| crystal | symmetry | method | shear modulus G [GPa] | E [GPa] | expt. |
|---|---|---|---|---|---|
| LuNi4 | P3112 | r²SCAN | 71 | 187 | - |
| Hf7TeO16 | Pc | r²SCAN | 92 | 237 | - |
| tetragonal Cu4 Ga3 Os1 Te8 | P-4, #81 | r²SCAN | 23 | 62 | - |
| cubic Co16 Ni13 | I-43m, #217 | r²SCAN | 62 | 171 | - |
| orthorhombic Ga1 Na1 O3 Sr1 | Pna21, #33 | r²SCAN | 32 | 84 | - |
| hexagonal Ba5 I2 O9 Ru2 | P63/mmc, #194 | r²SCAN | 23 | 57 | - |
| LiMnSb3O10 | P42nm | r2SCAN+U | 101 | 256 | - |
| Ni2CoO6 | Pnnm | r²SCAN | 131 | 331 | - |
| orthorhombic Ag1 Bi1 K2 | Cmcm, #63 | r2SCAN+rVV10 | 9 | 24 | - |
| cubic Hg1 Mg3 Se4 | P-43m, #215 | r2SCAN+rVV10 | 16 | 43 | - |
| tetragonal Al2 Bi1 Te4 | P-4n2, #118 | r2SCAN+rVV10 | 10 | 25 | - |
| tetragonal Co1 Ir2 Ni2 Os1 Pt4 | P4mm, #99 | r²SCAN | 138 | 354 | - |
| monoclinic Ba2 S4 Sn1 | P21/c, #14 | r²SCAN | 12 | 33 | - |
| tetragonal Ga7 In1 Mg4 Te16 | P-4, #81 | r²SCAN | 17 | 42 | - |
| tetragonal S1 Se1 Ta4 | P4mm, #99 | r2SCAN+D4 | 55 | 135 | - |
| Ti2CS MAX phase | - | r²SCAN | 141 | 339 | shear modulus 125 GPa (211 MAX phase), Young's modulus 293 GPa (polycrystal, sound velocity) |
| rhombohedral B3 Ru1 Ti1 | R-3m, #166 | r²SCAN | 158 | 391 | - |
| monoclinic In1 O14 P2 Sb3 | C2/m, #12 | r2SCAN+rVV10 | 26 | 71 | - |
| orthorhombic Cu3 Mn1 Rb6 S8 Se4 Ta2 | Fddd, #70 | r²SCAN | 10 | 24 | - |
| triclinic Ag1 F6 Pd1 | P-1, #2 | r²SCAN | 15 | 40 | - |
| cubic Ga16 Pt16 Ta15 Ti1 | I-43m, #217 | GGA-PBEsol | 65 | 176 | - |
| Ba4Ru3O10 | Cmce | r²SCAN | 49 | 127 | - |
| CrB-type YCo | - | r²SCAN | 31 | 81 | - |
| rhombohedral dimanganese trioxide (Mn2O3) | R-3, #148 | r2SCAN+U | 72 | 190 | - |
| orthorhombic Ba1 Ga1 N3 Th1 Ti1 | Cmcm, #63 | r²SCAN | 49 | 124 | - |
| BeB12N2 | R-3m | r2SCAN+rVV10 | 216 | 502 | - |
| KSbS2 | P21/c | GGA-PBEsol | 6 | 15 | - |
| triclinic Cr2 Ni8 O11 | P-1, #2 | r2SCAN+U | 104 | 265 | - |
| SrCa3Mn8O16 | P21/m | r2SCAN+U | 74 | 183 | - |
| cubic Na1 Pd2 | Fd-3m, #227 | r²SCAN | 45 | 117 | - |
| monoclinic Br10 C2 Ca3 Pr4 | C2/m, #12 | r2SCAN+rVV10 | 11 | 29 | - |
| trigonal Co2 Cu1 Hf1 In1 Sn2 Ta2 | P3m1, #156 | r²SCAN | 85.6 | 217 | - |